1. α-cristobalite SiO2(101) with 4.9 single silanols per nm², band of the bend of CH bonded to two C and Hf (the 4th highest in wavenumber of 5 such; 2 modes per cell) at the reacting site before the step O-Hf(C5H5)(OH)2* + H2O → O-Hf(OH)3* + CpH (earlier: HfCp(NMe2)3 binds at O-H and loses NMe2 as HNMe2, then H2O replaces the grafted group's NMe2 with OH, releasing HNMe2 (twice)), 1.6 nm² cell: r²SCAN+rVV10 (remark: not checked against measurements) infrared intensity (per cell, field normal to the surface) 2.1 km/mol